PBE0-D3(BJ)//ωB97X-D3(BJ) gives the gas-phase protolysis GeHI3 + HI → GeI4 + H2 (remark: the same calculation in ωB97M-V missed its lab check on activation energies) a Δ‡H at 298 K (singlet PES, referenced to separated reactants) of 153.0 kJ mol⁻¹.

r2SCAN ΔSCF on r2SCAN+rVV10 geometries predicts that a C atom (in a molecule with no bond to the surface; bonded to 3 H and C; one of 3 alike) of intact adsorbed B(OEt)3 on SiO2(101) (α-cristobalite, single SiOH: 4.9 nm⁻²) (surface concentration Γ = 0.61 nm⁻²) (remark: not checked against measurements) has a core-level C 1s binding-energy shift (relative to C bonded to 3 H and C in gaseous B(OEt)3) of 0.21 eV, an initial-state part of the C 1s shift (relative to C bonded to 3 H and C in gaseous B(OEt)3) of 0.87 eV and a final-state (screening) part of the C 1s shift (relative to C bonded to 3 H and C in gaseous B(OEt)3) of -0.66 eV.

r2SCAN+rVV10 gives the reaction B-O + HBr → B-Br + H-O of one molecule with one B-O bond in BPSG dielectric containing three boron and two phosphorus atoms per 14 silicon atoms (represented by Si28B6P4O75) (single B–O bond (1.38 Å) selected for a low-lying transition state, with the B under attack coordinated by 3 O and the leaving O coordinated by 1 B + 1 Si, angle to the bond 127°, reactant complex (molecule adjacent, unreacted)) (remark: the glass is a bond-switching model) a distance between the attacked B and the leaving O of 1.38 Å, a distance of the molecule's bromine atom from the attacked boron atom of 4.58 Å, a d(Br_molecule–H_transferred) of 1.49 Å and a r(leaving O···transferred H) of 5.48 Å.

detailed balance with unit sticking on optB88-vdW//rev-vdW-DF2 gives CH3CHO on Al-terminated NiAl(100) (remark: the same calculation in rev-vdW-DF2 missed its lab check on binding energies) a log10 k_des (s⁻¹) at 200 °C of -8.8, a log10 k_des (s⁻¹) at 300 °C of -4.1 and a log10 k_des (s⁻¹) at 400 °C of -0.9.

r²SCAN predicts that (Mg, W):Hf0.5Zr0.5O2, antipolar orthorhombic Pbca, Mg/(all cations) = 6.25%, W/(all cations) = 6.25% (cell and ions relaxed to zero stress, single Hf14Zr14Mg2W2O64 SQS cell) (remark: not checked against measurements) has an energy relative to the polar o-phase (Pca2_1) of -5.8 meV per formula unit.

ωB97X-D3(BJ) gives the gas-phase reaction Mo(MeCp)(CO)(NO) + SiH3NHSiH3 → MoH(N(SiH3)2)(MeCp)(CO)(NO) (second reactant: a molecular model of an imide bridge; surface modeled: silicon nitride) (remark: the path may end in a higher isomer of the product) a molar reaction entropy Δ_rS at T = 298 K and p = 1 bar of -200.2 J/(mol K) and a vibrational zero-point term in Δ_rH of 0.3 kJ mol⁻¹.

HSE06 on r2SCAN geometries predicts that an In atom (bonded to 5 O; to 6 O without the defect; 3.56 Å from the defect) at an O vacancy holding two H (charge 0; as two H on metals; the missing O was bonded to 1 In, 2 Ga and 1 Zn; nearest metals Ga at 1.7 Å, Zn at 1.8 Å, In at 2.2 Å, Ga at 3.1 Å and In at 3.7 Å) in amorphous In-Ga-Zn oxide (In:Ga:Zn = 2:1:1) (remark: such values missed their lab check, which had only other elements; a learned potential made the glass; the sign means little, as η is near 1) has an indium-115 quadrupolar coupling C_Q of -183 MHz.

PBEsol gives SrZrO3 (perovskite, 8 f.u.) with 1 Sc-for-Zr and 1 Nb-for-Zr substitutions (lowest-energy arrangement among those sampled, no residual stress, space group P-1, pseudocubic axes a ≤ b ≤ c, single domain, 0 K, constant-strain conditions) (remark: not checked against measurements) an effective dielectric constant along the c axis over a ±1 MV/cm field range of 44.3, a field-induced polarization at 1 MV/cm along the c axis of 3.83 μC/cm2 and a volumetric capacitive energy density at 1 MV cm⁻¹ along c of 1.87 J/cm³.

r2SCAN ΔSCF predicts that S on O's site next to Sr on Hf's site in monoclinic HfO2 (P21/c) (charge +2, on the O site with 3 Hf at 2.04 to 2.14 Å, atom: S with 2 O at 1.65 to 1.66 Å, 4 Hf at 2.47 to 3.28 Å and 1 Sr at 3.00 Å, part of the defect) (remark: such values missed their lab check, which had only other elements) has a S 2p BE shift referenced to the sulfur-on-oxygen defect with charge 0 of 4.96 eV, an initial-state term of ΔE_B(S 2p) (reference: S on the O site, defect charge 0) of 4.75 eV and a final-state contribution to the S 2p core-level shift relative to S on the O site in charge state 0 of 0.21 eV.

r²SCAN gives an O atom (bonded to 3 Ga; 2.88 Å from the defect) at an O vacancy holding one H (charge -1; as H on metal; the missing O was bonded to 3 Ga; nearest metals Ga at 1.4 Å, Ga at 1.9 Å, Ga at 2.0 Å, Ga at 3.2 Å and Ga at 3.5 Å) in amorphous ternary oxide containing indium and gallium in a mole ratio of 1 to 5 (remark: such values missed their lab check; a learned potential made the glass; metals trap two of the electrons, and in HSE06 such forms are almost never as stable as charge +1) an electric quadrupole coupling constant C_Q of the O-17 nucleus of 5.68 MHz and a quadrupolar asymmetry of 0.58.

HSE06+D3(BJ)//r2SCAN+rVV10 gives a 4-atom W cluster on bare rutile TiO2(110) (lowest form found, unreacted with the surface) (remark: the same calculation in r2SCAN+rVV10 missed its lab check; the program warned about an electronic state; depends on the slab's thickness) a mean adsorption energy per atom relative to free atoms (positive = exothermic) of 5.29 eV.

HSE06 gives substitutional Mn on the Ba site (Mn_{Ba}) in rhombohedral BaTiO3 (using elemental reference phases for the atomic chemical potentials) (remark: an unsure finite-size correction; a hybrid suits this metal reservoir poorly; not checked against measurements) a defect formation energy at the valence band maximum (q = +5) of -1.53 eV.

harmonic transition-state theory on rev-vdW-DF2 gives H2* dissociation to 2 H* on Ru(0001) pre-covered with 6.9 Cl atoms/nm² (in-plane cell area 1.02 nm²) (remark: this method missed its lab check on clean surfaces' barriers) a lg(k_fwd/s⁻¹) at 200 °C of 9.4, a lg(k_fwd/s⁻¹) at 300 °C of 9.5, a lg(k_fwd/s⁻¹) at 400 °C of 9.5 and a base-10 logarithm of the per-site reverse rate constant in s⁻¹ at 300 °C and unit coverages of 8.7.

B3LYP-D4/C-PCM predicts that the second intermediate in the aqueous cleavage of the Si-Si bond of SiF3-Si(SiH3)(GeH3)2 (a cluster model of SiGe) by HF (3 further explicit waters, etchant at 1 mol/L, associative path; at this point: with the bond broken and a new group on the center) has an interatomic distance r(Si-Si) for the bond to the departing group of 4.198 Å.

HSE06 predicts that a Hf–Li defect pair (Hf_{Ga}–Li_{Ga}) in monoclinic Ga2O3 (charge 0, spin 1/2, on the Ga site with 6 O at a mean 2.00 Å and the Ga site with 6 O at a mean 2.00 Å, about C1 symmetry, nucleus: O with 3 Ga at 1.84 to 1.96 Å, 2.99 Å from the atom with the most spin) has an isotropic hyperfine parameter a for ¹⁷O of -5.80 MHz, an axial component of the ¹⁷O hyperfine tensor, (A∥ − A_iso)/2 of -4.79 MHz, a nuclear quadrupole coupling constant of ¹⁷O of 4.69 MHz, a η_EFG of 0.43, a spin density integrated over the atom's Voronoi cell of 0.025 electrons and a PAW-sphere s spin population of the atom of 0.001 electrons.

r²SCAN gives an O atom (bonded to 3 In at 2.10 to 2.12 Å) in non-crystalline In2O3 (quenched sample no. 7, free of defects) (remark: such values missed their lab check; a learned potential made the glass) an electric quadrupole coupling constant C_Q of the O-17 nucleus of 4.86 MHz and a quadrupolar asymmetry of 0.65.